With optB88-vdW on rev-vdW-DF2 geometries, we obtain for an ordered monolayer of the thiol C6H6S (R-SH → RS* + H*, R = phenyl, H* on a surface anion) on clean alpha-Al2O3 (0001) (remark: this kind of calculation missed its lab check) a SAM packing density with the lowest energy per adsorbate (2.56 vs 3.41 vs 5.11) of 2.56 molecules/nm².
Calculations on adsorbed SiBr3I on Si-terminated NbSi2(10-12) with detailed balance with unit sticking on optB88-vdW//rev-vdW-DF2 (remark: the same calculation in rev-vdW-DF2 missed its lab check on binding energies) yield a log10 of the rate constant for desorption in s⁻¹ at 200 °C of 9.8, a log10 of the rate constant for desorption in s⁻¹ at 300 °C of 11.0 and a log10 of the rate constant for desorption in s⁻¹ at 400 °C of 11.8.